{"formula": "gas-phase reaction Rh(EtCp)(CO)2 → Rh(CO)2 + EtCp", "xc": "ωB97M-V//PBE0-D3(BJ)", "remark": "not checked against measurements; unsure, as CCSD(T) disagrees", "ΔrH(298 K) [kJ/mol]": 363.6}
{"formula": "β-Si3N4", "case": "C(i) center, charge +1, spin 1/2, about C1 symmetry, nucleus: N with 1 C at 1.36 Å and 2 Si at 1.72 Å, 1.36 Å from the atom with the most spin", "xc": "PBEsol on HSE06 geometries", "¹⁴N isotropic hyperfine coupling constant [MHz]": -2.54, "axial part b of the ¹⁴N hyperfine interaction (A∥ = a_iso + 2b) [MHz]": 3.73, "e²Qq/h (¹⁴N) [MHz]": -3.32, "local spin population from Voronoi analysis [electrons]": 0.061}
{"formula": "atomic N on the Rh(111) surface", "case": "1.8 N atoms/nm², most stable site", "xc": "rev-vdW-DF2", "h_N above the clean-surface top atomic plane [angstrom]": 1.08, "N–Rh NN distance [angstrom]": 1.90, "QTAIM charge of N [e]": -0.66}
{"formula": "breaking of the Ga-Sb bond in a cluster model of GaSb, GaCl2(H2O)-SbH2, on reaction with H3PO4 in the aqueous phase", "case": "3 additional explicit water molecules, 1 M etchant, direct pathway without adduct formation", "xc": "r2SCAN-D4/SMD//B3LYP-D4", "remark": "this method missed its lab check; includes the metal's uptake of water; the metal may hold too few waters", "ΔG(separated reactants → reactant complex) at 25 °C [kJ/mol]": 1.8, "free energy of activation for Ga–O bond formation with Ga–Sb bond cleavage and 2 hydrogen transfers at 25 °C, measured from the isolated reactants [kJ/mol]": 92.6, "G(product complex) − G(separated reactants) at 25 °C [kJ/mol]": -0.6}
{"formula": "GeO2 on Ge(001) (model 2)", "case": "Ge atom (bonded to 4 O at 1.72 to 1.77 Å; 5.0 Å into the amorphous GeO2 from the interface) in a stack", "xc": "r2SCAN ΔSCF on HSE06 geometries", "remark": "atoms' shifts narrowly missed their lab check; one small model of the interface; includes this model's interface dipole", "Ge 2p binding energy shift relative to the average inside the Ge layer [eV]": 2.24}
{"formula": "gaseous CFBrI2", "case": "name: bromofluorodiiodomethane", "xc": "r2SCAN-D4//ωB97X-D3(BJ)", "remark": "not checked against measurements", "AIE (cation rearranges) [eV]": 9.06, "EA_v [eV]": 1.27, "AEA [eV]": 2.15, "anion vertical electron detachment energy (VEDE) [eV]": 2.73}
{"formula": "amorphous Ga-Zn-O with Ga:Zn = 5:1", "case": "O atom (bonded to 3 Ga; 3.37 Å from the defect) at interstitial H (charge +1; as a hydroxyl; nearest metals Ga at 2.5 Å, Ga at 2.5 Å, Zn at 2.5 Å, Zn at 2.5 Å and Ga at 2.6 Å)", "xc": "r²SCAN", "remark": "not checked against measurements; a learned potential made the glass; includes a lasting rearrangement of the glass; without the cell's charged background, about 0.2 eV higher per unit of positive charge; with the core hole its sign may differ", "initial-state contribution to the O 1s binding energy shift from the average over O atoms in the defect-free film [eV]": 0.04, "initial-state O 1s core-level shift (CLS) from the same atom's binding energy in the pristine structure [eV]": 0.00}
{"formula": "sphalerite-structure Al0.67Sc0.33N substituted with oxygen on 6.25% of the anion sites and compensating metal vacancies on 2.08% of the cation sites", "case": "fully relaxed Al31Sc16N45O3 supercell, one special quasi-random structure", "xc": "r2SCAN+rVV10", "remark": "not checked against measurements", "total energy difference with respect to the wurtzite phase [meV per formula unit]": 117.1}
{"formula": "bare Cu(111) versus AlN(0001), with NH2 on three in four of the top Al atoms and NH3 on the rest", "case": "initial uptake of HfCl4 after the inhibitor pyridine (100 Pa; a full layer wherever it stays), precursor at 10 Pa", "xc": "transition-state theory on r2SCAN+rVV10 (no better than guessing on published processes)", "remark": "this method missed its lab check on sticking probabilities; first steps on ideal surfaces, not a film's selectivity; the limits are for a further step that takes 1 s or no time; this approach missed its lab check on selectivity; uptake on Cu(111) is rough", "lower limit of log10 r_uptake(Cu(111)) − log10 r_uptake(AlN) at 150 °C": -20.7, "lower limit of log10 r_uptake(Cu(111)) − log10 r_uptake(AlN) at 250 °C": -19.8, "lower limit of log10 r_uptake(Cu(111)) − log10 r_uptake(AlN) at 350 °C": -7.0, "upper bound of log_10(r_Cu(111)/r_AlN), r = uptake rate, at 150 °C": -10.7, "upper bound of log_10(r_Cu(111)/r_AlN), r = uptake rate, at 250 °C": -9.4, "upper bound of log_10(r_Cu(111)/r_AlN), r = uptake rate, at 350 °C": 0.2}
{"formula": "complex formation in water (C2H6O7P2²⁻ + [Al(H2O)6]³⁺ ⇌ [Al(C2H6O7P2)(H2O)5]⁺ + H2O)", "case": "ligand, in any protonation state: 1-hydroxyethane-1,1-diphosphonate", "xc": "r2SCAN-D4/SMD//B3LYP-D4 with no outer waters", "remark": "the same calculation in ωB97M-V/SMD missed its lab check; the method's mean absolute error on like measurements is 8.8 log units", "log₁₀ K_bind (25 °C)": 22.2}
{"formula": "ligand redistribution MoO2Br2(g) + Al(CH3)2Cl(g) → MoO2BrCl(g) + Al(CH3)2Br(g)", "xc": "ωB97X-D3(BJ)", "Mo–Br bond distance (reacting bond, first reactant) [angstrom]": 2.38, "Mayer bond order of the reacting Mo-Br bond in the first reactant": 1.03, "net charge on the Mo atom in reactant 1 by Hirshfeld partitioning [e]": 0.83, "Al–Cl bond length (reacting bond, second reactant) [angstrom]": 2.11, "Mayer bond order of the second reactant's reacting aluminum–chlorine bond": 1.14, "Hirshfeld partial charge on the Al atom of the second reactant [e]": 0.58}
{"formula": "amorphous SiO2 surface with 4.1 OH groups per nm²", "case": "band of the bend of OH bonded to Si (mixed with the Si-O stretch of OH bonded to Si; motion of the slab's own bonds; the lower in wavenumber of 2 such; one mode per cell) at the reacting site before the step O-H* + Si(nPr)Cl3 → O-Si(nPr)Cl2* + HCl, A_cell = 1.5 nm²", "xc": "PBEsol", "remark": "not checked against measurements; one small patch, and a learned potential made the glass; less sure, as it couples to atoms that were held", "integrated IR absorption intensity per cell, polarised along the surface normal [km/mol]": 21}